First-principles data

Compound & Case & Theory & Remark & net Bader charge on the Al atom involved in the reaction at the transition state [e] & net Bader charge on the O atom involved in the reaction at the transition state [e] \\
\hline
hydroxylated (1$\bar{1}$02) surface of α-Al$_2$O$_3$, with terminal and bridging OH at 4.1 and 4.1 nm⁻² respectively & etch step *Al + *OH + HF(g) + HF(g) → *Al-F + HF(g) + H2O(g) (HF turning OH into H2O, with a second HF as the proton's relay), supercell cross-section 1.22 nm² & r²SCAN+rVV10 & the saddle covers only a later part of the step; charges from the smooth valence density & 2.51 & -1.39 \\